According to PBE+D3(BJ), the neutral Al vacancy (site 2 of 7) in Al<sub>7</sub>As<sub>4</sub>Sb<sub>3</sub> (R3m) (supercell of 42 atoms) (remark: doubtful) has a net spin moment of the cell of 0.002 μB and a largest spin moment on one atom of 0.000 μB.

At the DFT (PBEsol) level, N-site S (site 1 of 8) in Sn<sub>3</sub>Ge<sub>2</sub>SiN<sub>8</sub> (Pm) (6.25% S-doped) (remark: doubtful: the moment doesn't fit the electron count, so bands are partly filled on this k-mesh) shows a net spin moment of the cell of 0.541 μB and a largest spin moment on one atom of 0.091 μB.

According to PBE+D3(BJ), Zn substituting for In in InAlS3 (R32) (1 in 6) (remark: doubtful) has a net spin moment of the cell of 1 μB.

According to DFT (PBEsol), the neutral Hg vacancy in HgZn<sub>3</sub>S<sub>4</sub> (P-4m2) (biaxially strained by +1.2% in the (001) plane (ordered-cell indices), supercell of 32 atoms) (remark: doubtful) has a net spin moment of the cell of 0.421 μB and a largest spin moment on one atom of 0.028 μB.

At the DFT (PBEsol) level, Pb substituting for Li in LiH (I4/mmm) (under -1% of biaxial strain in the (001) plane, 1 in 27) (remark: doubtful) shows a net spin moment of the cell of 0.217 μB and a largest spin moment on one atom of 0.039 μB.

At the DFT (PBEsol) level, neutral antisite B on the P sublattice in boron subphosphide (R-3m) (supercell of 28 atoms) (remark: doubtful: the moment doesn't fit the electron count, so bands are partly filled on this k-mesh) shows a net spin moment of the cell of 0.997 μB and a largest spin moment on one atom of 0.059 μB.

According to DFT (PBEsol), In-site Pb (site 1 of 2) in In<sub>2</sub>Ga<sub>2</sub>AlP<sub>5</sub> (Cm) (1/6 substitution) (remark: doubtful) has a net spin moment of the cell of 0.257 μB and a largest spin moment on one atom of 0.035 μB.

According to DFT (PBE), the neutral Al vacancy in La<sub>2</sub>CrAlO<sub>6</sub> (R-3) (supercell of 40 atoms) has a net spin moment of the cell of 9 μB and a largest spin moment on one atom of 2.071 μB.

At the DFT (PBE) level, Cd-site Bi (site 1 of 3) in CdZnTe<sub>2</sub> (P3m1) (1/9 substitution) (remark: doubtful: the moment doesn't fit the electron count, so bands are partly filled on this k-mesh) shows a net spin moment of the cell of 0.570 μB and a largest spin moment on one atom of 0.115 μB.

At the r2SCAN meta-GGA level, Bi substituting for Te in NaAlSTe (Pmm2) (1 in 8) shows a net spin moment of the cell of 1 μB and a largest spin moment on one atom of 0.326 μB.

At the DFT (PBEsol) level, Sb-site Se (site 2 of 4) in InGa<sub>6</sub>Sb<sub>7</sub> (Imm2) (14.3% Se-doped) (remark: doubtful) shows a net spin moment of the cell of 0.189 μB and a largest spin moment on one atom of 0.044 μB.

At the DFT (PBEsol) level, the neutral O vacancy (next to 3 Mg and 1 Ti) in inverse spinel magnesium orthotitanate (Imma) (supercell of 28 atoms) (remark: doubtful: the moment doesn't fit the electron count, so bands are partly filled on this k-mesh) shows a net spin moment of the cell of 0.619 μB and a largest spin moment on one atom of 0.220 μB.